Simulation summary

Calculations on tetragonal WO3 (P4/nmm) (+2.25% uniaxial strain along [001]) with PW91 (remark: doubtful) yield a hole mass (harmonic mean over directions) of 1.659 m_e.
With LDA, we obtain for Na2PtH4 (I4/mmm) (+3% biaxial strain in the (100) plane) (remark: doubtful) a hole mass (harmonic mean over directions) of 1.986 m_e.
With LDA, we obtain for PbSnO2 (Cmc21) (at 3 GPa) a hole mass (harmonic mean over directions) of 1.583 m_e.
Calculations on tetragonal PbSi4C5 (I-4m2) with GFN1-xTB (tight binding) (remark: doubtful) yield a hole mass (harmonic mean over directions) of 0.963 m_e.
Calculations on SrSnHf2O6 (P4/mmm) with GGA-PBEsol (remark: doubtful) yield a hole mass (harmonic mean over directions) of 1.491 m_e.
With GGA-PBE, we obtain for trigonal ZnMg3O4 (P3m1) (-1.5% biaxial strain in the (11-20) plane) a hole mass (harmonic mean over directions) of 1.020 m_e.
Calculations on rhombohedral ZnMgGe2O6 (R3) (on the lattice of MgZnSn2O6) with GGA-PBEsol yield a hole mass (harmonic mean over directions) of 2.015 m_e, a shear modulus (Hill average) of 30.98 GPa, a Young's modulus (Hill average) of 66.63 GPa, an elastic constant C11 of 191.1 GPa and an elastic constant C12 of 67.92 GPa.
Calculations on trigonal ZnMg2O3 (P3m1) (-1.6% biaxial strain in the (0001) plane) with GGA-PBEsol yield a hole mass (harmonic mean over directions) of 0.984 m_e, an energy relative to the unstrained cell of 3.920 meV/atom and a mean in-plane stress, positive in tension of -3.262 GPa.
Calculations on trigonal SnSi7C8 (P3m1) (-2.4% biaxial strain in the (0001) plane) with r2SCAN+SOC yield a hole mass (harmonic mean over directions) of 0.695 m_e.
Calculations on monoclinic Hf2GeSiO8 (C2/m) with r²SCAN yield a hole mass (harmonic mean over directions) of 1.699 m_e.
With GGA-PBE, we obtain for 2H-ScCuO2 (-2% biaxial strain in the (0001) plane) (remark: doubtful) a hole mass (harmonic mean over directions) of 1.838 m_e.
With PBEsol+D3(BJ), we obtain for monoclinic Zn3Mg2O5 (Cm) (+4.5% shear strain between [010] and [001]) a hole mass (harmonic mean over directions) of 0.769 m_e.
Calculations on hexagonal InLiO2 (P-6m2) with LDA (remark: doubtful: the gap is so narrow that the bands may be inverted) yield a hole mass (harmonic mean over directions) of 1.492 m_e.
With rev-vdW-DF2, we obtain for WMoS2Se2 (Pm) (-1.5% biaxial strain in the (001) plane) a hole mass (harmonic mean over directions) of 0.938 m_e, an energy relative to the unstrained cell of 7.060 meV/atom and a mean in-plane stress, positive in tension of -3.889 GPa.
With GGA-PBE, we obtain for orthorhombic TiBaO3 (C2221) (+2.4% biaxial strain in the (001) plane) a hole mass (harmonic mean over directions) of 1.683 m_e.
Calculations on GaInO3 II (+1.5% uniaxial strain along [0001]) with GGA-PBE (remark: doubtful) yield a hole mass (harmonic mean over directions) of 1.700 m_e.
Calculations on PbSnF2Cl2 (P4mm) with LDA yield a hole mass (harmonic mean over directions) of 1.062 m_e.
With LDA, we obtain for a sheet of Sn2Ge2SeTe3 (-0.8% biaxial strain in its plane) (remark: doubtful: the gap is so narrow that the bands may be inverted) a hole mass (harmonic mean over directions) of 0.086 m_e.
With rSCAN, we obtain for In6AlGaS8 (Amm2) a hole mass (harmonic mean over directions) of 0.571 m_e.
With PBE+SOC, we obtain for KBiTi2O6 (Fm-3m) (at 8 GPa) (remark: doubtful) a hole mass (harmonic mean over directions) of 1.454 m_e.
With GGA-PBE, we obtain for gahnite (Al2ZnO4) (-1.6% biaxial strain in the (001) plane) (remark: doubtful: the differences between the cells may be largely numerical noise or rounding) a hole mass (harmonic mean over directions) of 0.899 m_e.
With r2SCAN+D3(BJ), we obtain for cubic CeOTe (F-43m) a hole mass (harmonic mean over directions) of 1.263 m_e.
With GGA-PBE, we obtain for GeSi4C5 (R3m) a hole mass (harmonic mean over directions) of 0.583 m_e.
With LDA, we obtain for orthorhombic Sn2HfGeO8 (Cmm2) (+1.5% uniaxial strain along [100]) a hole mass (harmonic mean over directions) of 1.550 m_e, an energy relative to the unstrained cell of 2.538 meV/atom and a uniaxial stress, positive in tension of 5.110 GPa.
Calculations on cubic TiPbO3 (Pm-3m) (on the lattice of PbHfO3) with r2SCAN+SOC yield a hole mass (harmonic mean over directions) of 0.497 m_e.
Calculations on tetragonal Zr2LaNaO6 (I-42m) (+3% biaxial strain in the (001) plane) with GGA-PBE yield a hole mass (harmonic mean over directions) of 1.401 m_e, an energy relative to the unstrained cell of 18.99 meV/atom and a mean in-plane stress, positive in tension of 7.287 GPa.
Calculations on tetragonal Ta2MgO6 (P42/mnm) (+1.6% uniaxial strain along [001]) with GLLB-SC (remark: doubtful) yield a hole mass (harmonic mean over directions) of 1.795 m_e.
Calculations on As2SiWO8 (Pm) with rev-vdW-DF2 yield a hole mass (harmonic mean over directions) of 1.704 m_e.
Calculations on monoclinic Ge3Si7 (Cm) (-2% biaxial strain in the (100) plane) with GGA-PBE yield a hole mass (harmonic mean over directions) of 0.182 m_e, an energy relative to the unstrained cell of 10.16 meV/atom and a mean in-plane stress, positive in tension of -3.874 GPa.
With vdW-DF2, we obtain for orthorhombic Zn3CdO4 (Amm2) (-1% biaxial strain in the (001) plane) a hole mass (harmonic mean over directions) of 0.258 m_e.
Calculations on tetragonal AlIn2Sc2N5 (I4mm) (+0.8% uniaxial strain along [001]) with GGA-PBE (remark: doubtful: the gap is so narrow that the bands may be inverted) yield a hole mass (harmonic mean over directions) of 0.632 m_e.
Calculations on tetragonal Ti2CaBaO6 (I4mm) (on the lattice of BaSrTi2O6) with optB86b-vdW (remark: doubtful) yield a hole mass (harmonic mean over directions) of 1.296 m_e.